DFT results

DFT-PBE run on ZrSnSe2S2 (Cmm2), 2 + 2 superlattice finished: density of states N(E) averaged over approximately E_F ± 0.4 eV = 0.204 states/eV per atom
DFT-PBEsol run on RuMo₂TiCN (Imm2, #44), periodic 1/1 multilayer finished: density of states N(E) averaged over approximately E_F ± 0.4 eV = 0.561 states/eV per atom
DFT-PBE run on NbTaCN (P3, #143), periodic 2/2 multilayer finished: density of states N(E) averaged over approximately E_F ± 0.4 eV = 0.325 states/eV per atom
DFT (LDA) run on HfZrCo4 (F-43m), 1 + 1 superlattice finished: density of states N(E) averaged over approximately E_F ± 0.4 eV = 1.189 states/eV per atom
optB88-vdW run on Ni7Sn2Si2 (P3m1), 2 + 2 superlattice finished: density of states N(E) averaged over approximately E_F ± 0.4 eV = 0.582 states/eV per atom
DFT (LDA) run on B2 FeCr, periodic 1/1 multilayer finished: density of states N(E) averaged over approximately E_F ± 0.4 eV = 1.593 states/eV per atom, near-E_F spin polarization = 55.10 %, largest single-site spin moment (m_max) = 1.139 Bohr magnetons
DFT (LDA) run on MoTaSe₄ (P6̄m2, #187) finished: density of states N(E) averaged over approximately E_F ± 0.4 eV = 0.364 states/eV per atom
DFT (LDA) run on SnZrSe₄ (C2/m, #12) finished: density of states N(E) averaged over approximately E_F ± 0.4 eV = 0.313 states/eV per atom
DFT-PBEsol run on RuPtNi2Si4 (Pm) finished: density of states N(E) averaged over approximately E_F ± 0.4 eV = 0.317 states/eV per atom
DFT-r2SCAN run on rhombohedral Sb (R-3m) (remark: doubtful: the k-mesh, or the interpolation on it, may be too coarse) finished: density of states N(E) averaged over approximately E_F ± 0.4 eV = 0.135 states/eV per atom
vdW-DF-cx run on Sn2SSe (P3m1) (remark: doubtful) finished: density of states N(E) averaged over approximately E_F ± 0.4 eV = 0.125 states/eV per atom
DFT-r2SCAN run on Sn₂Zr₂S₄SeTe₃ (Pm, #6), periodic 2/2 multilayer finished: density of states N(E) averaged over approximately E_F ± 0.4 eV = 0.213 states/eV per atom
SCAN run on PtPdSiGe (Pc), 2 + 2 superlattice finished: density of states N(E) averaged over approximately E_F ± 0.4 eV = 0.294 states/eV per atom
DFT-PBE run on Sc2TaNbAuAg (Cm), 2 + 2 superlattice finished: density of states N(E) averaged over approximately E_F ± 0.4 eV = 0.747 states/eV per atom
optB88-vdW run on Ba3SrSb2 (Immm) finished: density of states N(E) averaged over approximately E_F ± 0.4 eV = 0.442 states/eV per atom, Voigt–Reuss–Hill shear modulus = 15.33 GPa, aggregate Young's modulus Y (VRH) = 38.57 GPa, highest Gamma-point phonon wavenumber of the calculated cell = 116.0 cm⁻¹
SCAN run on GaV₂N (P6₃/mmc, #194) finished: density of states N(E) averaged over approximately E_F ± 0.4 eV = 0.714 states/eV per atom
DFT-PBEsol run on Ni2SeS (R3m), 1 + 1 superlattice finished: density of states N(E) averaged over approximately E_F ± 0.4 eV = 0.541 states/eV per atom
DFT-PBEsol run on NbTaAsP (Imm2, #44), periodic 3/3 multilayer finished: density of states N(E) averaged over approximately E_F ± 0.4 eV = 0.237 states/eV per atom
DFT-PBE run on CdZnMg₄As₄ (P4̄m2, #115), periodic 2/2 multilayer (remark: doubtful: the k-mesh, or the interpolation on it, may be too coarse) finished: density of states N(E) averaged over approximately E_F ± 0.4 eV = 0.157 states/eV per atom
DFT-PBEsol run on Ni₂Pt₂CoFeMn₂ (P4mm, #99), periodic 1/1 multilayer finished: density of states N(E) averaged over approximately E_F ± 0.4 eV = 1.074 states/eV per atom, near-E_F spin polarization = -33.42 %, largest single-site spin moment (m_max) = 3.378 Bohr magnetons
AM05 run on AgLiF (P2/m, #10), periodic 1/1 multilayer finished: density of states N(E) averaged over approximately E_F ± 0.4 eV = 0.094 states/eV per atom
SCAN run on PbSiCSn (Pmn2₁, #31) finished: density of states N(E) averaged over approximately E_F ± 0.4 eV = 0.333 states/eV per atom
rev-vdW-DF2 run on InNb₃ (Pm3̄n, #223) finished: density of states N(E) averaged over approximately E_F ± 0.4 eV = 1.325 states/eV per atom
LDA (VWN) run on PdNiPt₂Ge₄ (Pm, #6), periodic 1/1 multilayer finished: density of states N(E) averaged over approximately E_F ± 0.4 eV = 0.316 states/eV per atom
DFT (LDA) run on AuCu3-type Sn₃Th finished: density of states N(E) averaged over approximately E_F ± 0.4 eV = 0.727 states/eV per atom
DFT-PBE run on Hf2N (P42/mnm) finished: density of states N(E) averaged over approximately E_F ± 0.4 eV = 0.408 states/eV per atom
DFT (LDA) run on Pb₄GeCSn₂ (P4̄m2, #115), periodic 3/3 multilayer finished: density of states N(E) averaged over approximately E_F ± 0.4 eV = 0.291 states/eV per atom
SCAN run on Ga₂InAlN₂As₂ (Pmm2, #25), periodic 2/2 multilayer finished: density of states N(E) averaged over approximately E_F ± 0.4 eV = 0.118 states/eV per atom
DFT-PBE run on WMoGe₂Si₂ (P4mm, #99), periodic 2/2 multilayer (remark: doubtful: the k-mesh, or the interpolation on it, may be too coarse) finished: density of states N(E) averaged over approximately E_F ± 0.4 eV = 0.191 states/eV per atom
rev-vdW-DF2 run on SnCu₂Mg₂Sb (P4̄m2, #115), periodic 1/1 multilayer finished: density of states N(E) averaged over approximately E_F ± 0.4 eV = 0.259 states/eV per atom
LAK run on NiCoPt₂Fe₂Mn₂ (Pm, #6), periodic 1/1 multilayer (remark: doubtful: the average over energy may be far from the value at the Fermi level itself, and can even change the other way) finished: density of states N(E) averaged over approximately E_F ± 0.4 eV = 0.496 states/eV per atom
MS2 run on CdZnAgAuMg₂ (P6̄m2, #187), periodic 1/1 multilayer finished: density of states N(E) averaged over approximately E_F ± 0.4 eV = 0.271 states/eV per atom